| Compound | Symmetry | Case | Functional | Remark | Conduction-band effective mass [m₀] |
|---|---|---|---|---|---|
| rhombohedral Ge9Si | R3m | -0.5% biaxial strain in the (0001) plane | PBEsol | doubtful: the gap is so narrow that the bands may be inverted | 0.02 |